Calculated properties

With RPBE, we obtain for interstitial F in Co in P63/mmc (ferromagnetic, another low site, F next to 4 Co, 1.49 Å from the nearest ideal Co site) a shortest F-Co distance of 1.91 Å.
Calculations on Sr in place of Hf at the head-to-tail 90° domain wall on (011) in polar orthorhombic (Pca21) HfO2 (a twin that exchanges b and c, by the operation (a,c,b), charge -2, defect at (0, 0, 0) of the non-polar parent's cell, one defect per 74 Å² of wall, wall moving with oxygen staying in its cation tetrahedron) with r²SCAN+rVV10 (remark: not checked against measurements; the periodic cell distorts the wall's potential step; the wall slides freely from some places; uncorrected for its images' field, which can attract the wall) yield a highest overall climb for the wall to pass the defect (easier direction) of 0.453 eV and a highest overall climb for the wall to pass the defect (harder direction) of 0.649 eV.
Calculations on the reaction of HF with the hafnium silicate model compound Hf(OSiH3)2(OH)-OSiH3 to break the Hf–O bond under aqueous conditions (3 additional explicit water molecules, 1 M etchant, pathway in which the metal first binds the incoming group) with PBE0-D3(BJ)/SMD//B3LYP-D4 (remark: this method missed its lab check; includes the metal's uptake of water; the metal may hold too few waters; forms with a further bridge, which can be much lower, were left out) yield a Gibbs energy of the reactant complex relative to the separated reactants (25 °C) of -45.3 kJ/mol, a Gibbs energy of the first transition state relative to the separated reactants (Hf-F forms, 25 °C) of 5.1 kJ/mol, a Gibbs energy of the first intermediate relative to the separated reactants (with the bond whole and a new group other than water on the metal, 25 °C) of -69.9 kJ/mol, a Gibbs energy of the second transition state relative to the separated reactants (3 H transfers, 25 °C) of -44.2 kJ/mol, a Gibbs energy of the second intermediate relative to the separated reactants (with the bond whole and a new group other than water on the metal, 25 °C) of -41.4 kJ/mol and a Gibbs energy of the third transition state relative to the separated reactants (Hf-O breaks, 25 °C) of -5.2 kJ/mol.
With rev-vdW-DF2, we obtain for the band of the bend of OH bonded to Ga and In (the higher in wavenumber of 2 such; one mode per cell) at the reacting site after the step O-SiH3* + H2O → O-SiH2(OH)* + H2 (earlier: SiH3(NiPr2) binds at O-H and loses NiPr2 as HNiPr2) on amorphous InGaZnO4 with 6.9 OH/nm² (1.2 nm² supercell) (remark: such values missed their lab check in r2SCAN+rVV10; one small patch, and a learned potential made the glass; the product may have lower forms) a harmonic wavenumber of 1099 cm-1.
Calculations on Ti-site Pt in rutile titanium dioxide (spin state with total moment 0 μB for defect charge 0 and 1 μB for defect charge -1) with DD-r²SCAN (remark: depends on the cell's size; the host also self-traps holes; such values missed their lab check) yield a vertical emission energy if radiative (hole capture at charge -1) of 2.11 eV.
Calculations on antipolar orthorhombic (Pbca) Hf0.5Zr0.5O2 with Sc on 9.38% of the cation sites and V on 9.38% of the cation sites (stress-free, one quasi-random Hf13Zr13Sc3V3O64 cell) with DFT-PBEsol (remark: not checked against measurements) yield a shortest edge of the pseudocubic cell of 4.963 Å, a middle edge of the pseudocubic cell of 5.031 Å and a longest edge of the pseudocubic cell of 5.197 Å.
Calculations on the H–Ga complex (H_i–Ga_Al) in theta-alumina in C2/m (charge +1, C1 symmetry, atom: the defect's H, with 2 O as neighbours) with DFT (r2SCAN) yield a bond angle O-H-O of 179 degrees, a distance H···O (to the nearest acceptor that the O-H faces) of 1.34 Å, a distance O···O (to the nearest acceptor that the O-H faces) of 2.43 Å and an angle O-H···O (to the nearest acceptor that the O-H faces) of 179 degrees.
With B3LYP-D4/C-PCM, we obtain for acid hydrolysis of the Si–O bond in SiF3-OHf(OH)3 (hafnium silicate cluster model) with H3O⁺ in aqueous solution (1 M etchant, 3 more waters treated explicitly, associative channel) (remark: this method missed its lab check; the metal has fewer neighbors than in many solids, so may react far more easily than its film; the metal may hold too few waters; forms with a further bridge, which can be much lower, were left out) a Gibbs energy rise at 25 °C (between the two points that set ωB97M-V's barrier) of 50.9 kJ/mol.
Calculations on an In atom (bonded to 5 O; 2.91 Å from the defect) at interstitial H (charge -1; as a hydroxyl; nearest metals Ga at 2.5 Å, Ga at 2.5 Å, Ga at 2.7 Å, Ga at 2.9 Å and Zn at 2.9 Å) in amorphous In-Ga-Zn-O (In:Ga:Zn = 1:4:1) with LAK on r²SCAN geometries (remark: such values missed their lab check, which had only other elements; a learned potential made the glass; metals trap two of the electrons, and in HSE06 such forms are almost never as stable as charge +1; includes a lasting rearrangement of the glass) yield a quadrupole coupling C_Q of ¹¹⁵In of -237 MHz.
With rev-vdW-DF2, we obtain for the reaction Mo(CH2CHCH2)Cp(CO)2* → Mo(CH2CHCH2)Cp(CO)* + CO* on Mo(110) precovered with 11.4 O per nm² (1.75 nm² surface supercell) (remark: this method missed its lab check on clean surfaces' barriers; the layer rearranges into a higher form than its reference, and a lower one may exist; the layer has a lower arrangement that the search missed; only an estimate, as no saddle converged) an activation barrier from the adsorbed reactant of 1.12 eV.
With RPBE//r²SCAN+rVV10, we obtain for the etch step *NiBr + *Br → NiBr2(g) (the Ni is an adatom, and takes Br from the terrace) on Ni(111) with 4.8 Br per nm² on its terrace (0.83 nm² cell) (remark: not checked against measurements; another form of the site takes a further ligand with no barrier) a reaction energy (to the adsorbed products, before desorption) of -0.60 eV.
With RPBE//r²SCAN+rVV10, we obtain for the reaction Al* + 3 F* + SiCl4(g) → Al vacancy + AlF2Cl(g) + SiFCl3(g) at a top Al atom (originally bonded to 6 F) on sixfold-coordinated site on the α-AlF3 (01-12) surface (surface unit cell of 1.92 nm²) (remark: r2SCAN+rVV10 missed its lab check on which materials etch) an overall reaction energy per atom removed of 3.05 eV.
Calculations on a C atom (bonded to 3 C, and to W of the surface) of intact adsorbed (2,4-dimethylpentadienyl)(ethylcyclopentadienyl)ruthenium on clean W(110) surface (0.88 nm⁻² coverage) with r²SCAN ΔSCF on r²SCAN+rVV10 geometries (remark: not checked against measurements; partly dissociated, with a bond stretched by over 18%) yield a core-level C 1s binding-energy shift (relative to C bonded to 3 C and Ru in gaseous Ru(EtCp)(dmpd), 1.43, 1.43, 1.51 and 2.15 Å from its heavy neighbours, after adding the adsorbate-free surface's work function) of -1.20 eV, an initial-state part of the C 1s shift (relative to C bonded to 3 C and Ru in gaseous Ru(EtCp)(dmpd), 1.43, 1.43, 1.51 and 2.15 Å from its heavy neighbours, after adding the adsorbate-free surface's work function) of 1.30 eV and a final-state (screening) part of the C 1s shift (relative to C bonded to 3 C and Ru in gaseous Ru(EtCp)(dmpd), 1.43, 1.43, 1.51 and 2.15 Å from its heavy neighbours, after adding the adsorbate-free surface's work function) of -2.50 eV.
With harmonic transition-state theory on RPBE//rev-vdW-DF2, we obtain for the elementary step SiH3Cl* → SiH2Cl* + H* on CoSi2(111) (Si termination) with CH2CHCH2 pre-adsorbed at 6.3 per nm² (1.12 nm² surface supercell) (remark: the barrier may be too high, as the path starts above the reactants' lowest state; the surface itself rearranges; the layer rearranges into a higher form than its reference, and a lower one may exist; the search may have missed a lower arrangement of the layer; a lower path may have been missed; DFT didn't follow the whole path) a log10 of the reaction probability per collision from the gas (300 °C, if the layer doesn't block it) of -29.4.
With HSE06 on r²SCAN geometries, we obtain for an O atom (bonded to 3 In and 1 Zn; 3.17 Å from the defect) at an O vacancy holding one H (charge -1; as H on metal; the missing O was bonded to 3 In; nearest metals In at 1.7 Å, In at 2.0 Å, In at 2.3 Å, In at 2.9 Å and Zn at 3.4 Å) in a-In-Zn-O (cation ratio In:Zn = 5:1) (remark: such values missed their lab check; a learned potential made the glass; the structure isn't a minimum in HSE06; it may ionize in a larger cell; metals trap two of the electrons, and in HSE06 such forms are almost never as stable as charge +1) a quadrupole coupling C_Q of ¹⁷O of 4.94 MHz.
Calculations on the exchange reaction RuCl4(g) + SiH2Cl2(g) → RuHCl3(g) + SiHCl3(g) with PBE0-D3(BJ)//ωB97X-D3(BJ) (remark: not checked against measurements; a ground state's spin is unsure) yield an activation enthalpy at 298 K (from separated reactants, singlet path) of 50.0 kJ/mol.
Calculations on Zr-site Ir in m-zirconia (spin state with total moment 3 μB for defect charge +2 and 2 μB for defect charge +1) with DFT (r2SCAN) (remark: the spin is unsure; such values missed their lab check) yield a relaxation energy (charge +2, from the geometry of charge +1) of 0.68 eV, a Huang Rhys factor (charge +2, from the geometry of charge +1) of 13, an effective phonon energy (charge +2, along the +2/+1 configuration coordinate) of 42 meV, a relaxation energy (charge +1, from the geometry of charge +2) of 0.74 eV, a Huang Rhys factor (charge +1, from the geometry of charge +2) of 14 and an effective phonon energy (charge +1, along the +2/+1 configuration coordinate) of 42 meV.
Calculations on an O atom (bonded to 2 In and 1 Ga; 2.71 Å from the defect) at an O vacancy (charge 0; the missing O was bonded to 2 In and 1 Ga; nearest metals In at 1.5 Å, In at 1.8 Å, Ga at 2.2 Å, In at 3.6 Å and Ga at 3.7 Å) in amorphous In-Ga-Zn-O (In:Ga:Zn = 3:2:1) with HSE06 on r²SCAN geometries (remark: such values missed their lab check; a learned potential made the glass; the structure isn't a minimum in HSE06) yield a quadrupole coupling C_Q of ¹⁷O of 5.56 MHz.
Calculations on the aqueous cleavage of the Ga-N bond of GaF2(H2O)-NHGa(OH)2(H2O) (a cluster model of GaN) by HCl (3 further explicit waters, etchant at 1 mol/L, its parts already together, a path on which the metal first binds the new group) with ωB97M-V/SMD//B3LYP-D4 (remark: this method missed its lab check; includes the metal's uptake of water; the metal may hold too few waters; forms with a further bridge, which can be much lower, were left out) yield a Gibbs energy of the reactant complex relative to the separated reactants (25 °C) of -45.5 kJ/mol, a Gibbs energy of the first transition state relative to the separated reactants (Ga-Cl forms, 25 °C) of -21.3 kJ/mol, a Gibbs energy of the intermediate relative to the separated reactants (with the bond whole and a new group other than water on the metal, 25 °C) of -45.0 kJ/mol, a Gibbs energy of the second transition state relative to the separated reactants (Ga-N breaks and H transfer, 25 °C) of 12.5 kJ/mol and a Gibbs energy of the product complex relative to the separated reactants (25 °C) of -62.6 kJ/mol.
Calculations on an O atom (neighbours Ga at 1.94 Å (which has 4 O), Zn at 1.96 Å (4 O), Zn at 1.97 Å (4 O), Zn at 2.01 Å (3 O); 2.57 Å from the defect) at an O vacancy (charge +2; the missing O was bonded to 4 Zn; nearest metals Zn at 2.4 Å, Zn at 2.8 Å, Zn at 3.0 Å, Zn at 3.1 Å and Ga at 3.6 Å) in amorphous In-Ga-Zn oxide (In:Ga:Zn = 1:3:6) with LAK on r²SCAN geometries (remark: such values missed their lab check; a learned potential made the glass; includes a lasting rearrangement of the glass) yield a quadrupole coupling C_Q of ¹⁷O of 3.19 MHz and a field-gradient asymmetry η of 0.68.
Calculations on an O atom (neighbours In at 2.13 Å (which has 6 O), In at 2.19 Å (6 O), In at 2.25 Å (6 O), In at 2.28 Å (6 O)) in non-crystalline In2O3 (defect-free quenched configuration #7, spectral broadening 1 eV, measured ZnO peak used as the energy calibration standard) with r²SCAN with a full core hole (remark: not checked against measurements; a learned potential made the glass) yield a peak cross-section of the O K-edge absorption (1st of 2 peaks) of 0.95 Mb and a peak cross-section of the O K-edge absorption (2nd of 2 peaks) of 1.15 Mb.
Calculations on a supported Pt_6 cluster on θ-TaN(0001) terminated by a complete NH layer at the next N positions (energetically preferred flat adsorption geometry) with DFT-PBEsol (remark: a lower flat form between the capping groups may have been missed; an idealized termination) yield a shortest Pt-Pt distance within the cluster of 2.44 Å, a shortest distance to a surface H atom of 2.10 Å, a net Bader charge on the cluster of -0.72 e, a net Hirshfeld spin moment on the cluster of 0.0 μB and an adhesion energy against the free cluster frozen in this shape (positive if bound) of 2.11 eV.
Calculations on the reaction Si-N + HBr → Si-Br + H-N of one molecule with one Si-N bond in amorphous Si40O40N18C10H14 cell representing SiOCN with 11 at.% H (at one 1.74 Å bond picked as typical, with the attacked Si bonded to 3 O and 1 N, and the leaving N to 1 H and 2 Si at angles of 107° and 139° to the bond, at the transition state) with r²SCAN+rVV10 (remark: the glass is a bond-switching model; the attacked bond doesn't fully break) yield an imaginary wavenumber with the rest of the glass held still of 874 cm-1, a distance from the attacked Si to the leaving N of 1.83 Å, a distance from the attacked Si to the molecule's Br of 2.91 Å, a distance from the molecule's Br to the transferred H of 1.68 Å and a distance from the leaving N to the transferred H of 1.46 Å.
With RPBE on r²SCAN geometries, we obtain for vacancy-mediated Pd diffusion in trimolybdenum silicide in Pm-3n (on the Mo sublattice, in a pair with one Mo vacancy) (remark: the same calculation in r2SCAN missed its lab check; an upper bound) an activation energy of diffusion at a fixed vacancy concentration of 1.75 eV.